Simulation summary

Fr3LaNb2O8 (#164) by r2SCAN → computed lowest direct bandgap 4.92 eV, computed Eg (with SOC) 4.83 eV, computed direct gap Eg,dir with spin-orbit coupling included 4.88 eV
RbKTcCl6 (P-31c) by HSE06 → computed lowest direct bandgap 3.42 eV
HgH2SeBr2 (Cmc21) by HSE06 → computed lowest direct bandgap 3.10 eV, computed Eg (with SOC) 2.85 eV, computed direct gap Eg,dir with spin-orbit coupling included 2.98 eV
CaTiO3 (#148) by HSE06 → computed lowest direct bandgap 5.43 eV, computed Eg (with SOC) 5.43 eV [expt.: CaTiO3 (Pnma): band gap = 3.4 eV; CaTiO3 (orthorhombic perovskite, Pnma): smallest direct gap = 3.5 eV (Gamma-Gamma, approximate)]
Na2Li2B2O5 (#63) by HSE06 → computed lowest direct bandgap 6.26 eV, computed Eg (with SOC) 6.26 eV
K2HfBr4Cl2 (#12) by r2SCAN+rVV10 → computed lowest direct bandgap 3.61 eV, computed Eg (with SOC) 3.54 eV
Ru2O5 (#12) by GW (G0W0 from r2SCAN) → computed lowest direct bandgap 1.02 eV, quasi-particle pole strength at the valence band top 0.67, Z_CBM 0.65
elpasolite Rb2NaYF6 by HSE06 → computed lowest direct bandgap 8.84 eV, computed Eg (with SOC) 8.83 eV
CaLaFeO4 (I4mm) by HSE06 → computed lowest direct bandgap 3.68 eV
CsAuSe (#63) by HSE06 → computed lowest direct bandgap 2.87 eV, computed Eg (with SOC) 2.49 eV, computed direct gap Eg,dir with spin-orbit coupling included 2.77 eV
Ag2BiSbS4 (#74) by HSE06 → computed lowest direct bandgap 1.88 eV, computed Eg (with SOC) 0.76 eV, computed direct gap Eg,dir with spin-orbit coupling included 1.65 eV
LiAgO (I4/mmm) by HSE06 → computed lowest direct bandgap 3.03 eV, computed Eg (with SOC) 2.39 eV
Cs2Rb3KBr6 (#12) by HSE06 → computed lowest direct bandgap 5.51 eV, computed Eg (with SOC) 5.34 eV, computed direct gap Eg,dir with spin-orbit coupling included 5.34 eV
TlSnS3 (#2) by r2SCAN+rVV10 → computed lowest direct bandgap 1.69 eV, computed Eg (with SOC) 1.36 eV
CsPmMnBr6 (P312) by r2SCAN+U+rVV10 (remark: 4f levels left out) → computed lowest direct bandgap 3.94 eV
PbVOBr4 (#5) by HSE06 → computed lowest direct bandgap 2.69 eV, computed Eg (with SOC) 2.63 eV
Cs2LiGdCl6 (Fm-3m) by HSE06 → computed lowest direct bandgap 6.13 eV
ordered YOI0.5Br0.5 (#99) by r2SCAN+rVV10 → computed lowest direct bandgap 4.20 eV, computed Eg (with SOC) 3.81 eV
(NH4)2C4N12 (C2/m) by HSE06 → computed lowest direct bandgap 3.27 eV, computed Eg (with SOC) 3.21 eV
beta-SnF2 by HSE06 → computed lowest direct bandgap 4.91 eV, computed Eg (with SOC) 4.19 eV, computed direct gap Eg,dir with spin-orbit coupling included 4.84 eV
Cs2MgGeBr6 (#225) by HSE06 → computed lowest direct bandgap 3.57 eV, computed Eg (with SOC) 3.09 eV
YCuGeTe3 (#62) by r2SCAN+rVV10 → computed lowest direct bandgap 0.70 eV, computed Eg (with SOC) 0.62 eV
Na2MgTe2 (#72) by r2SCAN+rVV10 → computed lowest direct bandgap 2.77 eV, computed Eg (with SOC) 2.58 eV
Fr2KZrOF5 (I4mm) by HSE06 → computed lowest direct bandgap 6.23 eV, computed Eg (with SOC) 6.15 eV, computed direct gap Eg,dir with spin-orbit coupling included 6.19 eV
Nd4FeOS6 (P63mc) by r2SCAN (remark: 4f levels left out) → computed lowest direct bandgap 0.80 eV
LiSr2InB4O10 (#14) by r2SCAN → computed lowest direct bandgap 4.72 eV
Na4Cd3Se5 (#62) by r2SCAN+rVV10 → computed lowest direct bandgap 1.61 eV
Na3Cr2MoO6 (#12) by r2SCAN+U → computed lowest direct bandgap 3.32 eV
Ra2AuInO4 (#123) by HSE06 → computed lowest direct bandgap 3.01 eV, computed Eg (with SOC) 2.68 eV, computed direct gap Eg,dir with spin-orbit coupling included 2.84 eV
RbLi2TeI (#107) by HSE06 → computed lowest direct bandgap 3.63 eV, computed Eg (with SOC) 3.35 eV, computed direct gap Eg,dir with spin-orbit coupling included 3.37 eV
CaMnZnH6 (#194) by r2SCAN → computed lowest direct bandgap 0.51 eV
RbHgAsCl6 (P312) by HSE06 → computed lowest direct bandgap 4.03 eV, computed Eg (with SOC) 3.78 eV, computed direct gap Eg,dir with spin-orbit coupling included 4.03 eV